Compound & Space group & System & Theory & Remark & Result \\
\hline
ordered Si$_{0.5}$Ge$_{0.25}$Sn$_{0.25}$ & P-4m2, tetragonal & (001) in-plane biaxial strain of -2% & PBEsol & - & energy relative to the unstrained structure 7.725 meV/atom; mean in-plane stress (negative in compression) -2.597 GPa \\
ordered ZnS$_{0.5}$Te$_{0.5}$ & P3m1, trigonal & applied [1-100]–[11-20] shear of +3.38% & PBE & - & energy relative to the unstrained structure 2.251 meV/atom; stress in shear 0.869 GPa \\
ordered In$_{0.625}$Ga$_{0.375}$Se & P3m1, trigonal & applied [0001]–[1-100] shear of +1.2% & r2SCAN+D3(BJ) & - & energy relative to the unstrained structure 0.107 meV/atom; stress in shear 0.109 GPa \\
orthorhombic NiSi & Pnma, orthorhombic & (001) in-plane biaxial strain of +1% & PET-MAD-S 1.6 (machine-learned potential) & - & energy relative to the unstrained structure 1.704 meV/atom; mean in-plane stress (negative in compression) 2.297 GPa \\
Bi$_2$Sb$_4$Se$_2$Te$_7$ & Cm, monoclinic & (100) in-plane biaxial strain of +1.5% & PBE+D3(BJ) & - & energy relative to the unstrained structure 3.170 meV/atom; mean in-plane stress (negative in compression) 1.040 GPa \\
pyrochlore La2Ti2O7 & Fd-3m & +1% biaxial strain in the (110) plane & PBEsol & - & energy relative to the unstrained structure 2.490 meV/atom; mean in-plane stress (negative in compression) 3.333 GPa \\
Zn$_3$In$_2$Si$_3$N$_8$ & Pm, monoclinic & uniaxial strain ∥ [100]: -1% & PBEsol & - & energy relative to the unstrained structure 0.786 meV/atom; applied uniaxial stress (σ > 0 for tension) -2.071 GPa \\
SnCd3Se2Te2 & C2/m & +2% biaxial strain in the (001) plane, other dimensions held & PET-OMAD-S (machine-learned potential) & - & energy relative to the unstrained structure 7.402 meV/atom; mean in-plane stress (negative in compression) 2.167 GPa \\
Ge3Si5C4 & Pm & +1.2% biaxial strain in the (100) plane & PBE & doubtful & energy relative to the unstrained structure 1.773 meV/atom \\
ordered Cd$_{0.6}$Hg$_{0.4}$S$_{0.6}$Se$_{0.4}$ & R3m, rhombohedral & (0001) in-plane biaxial strain of -1% & PBEsol+D3 & - & energy relative to the unstrained structure 1.589 meV/atom; mean in-plane stress (negative in compression) -0.981 GPa \\
tetragonal In$_2$S$_3$ & - & -1.5% equibiaxial strain in (001), other strain components zero & MACE-MPA-0+D3(BJ) (machine-learned potential) & - & energy relative to the unstrained structure 4.098 meV/atom; mean in-plane stress (negative in compression) -1.915 GPa \\
Al$_6$N$_5$P & P3m1, trigonal & (0001) in-plane biaxial strain of +2% & r²SCAN & doubtful & energy relative to the unstrained structure 9.890 meV/atom \\